Calculated properties

| crystal | symmetry | case | method | result |
|---|---|---|---|---|
| InGaAl2P4 | Pm | +4.5% shear strain between [001] and [100] | DFT-LDA | E_strained − E_unstrained 4.721 meV per atom; shear component of the stress tensor 1.590 GPa |
| orthorhombic CW3 | Pnma, #62 | -0.8% biaxial strain in the (010) plane | r²SCAN | volume 12.9 Å³/atom |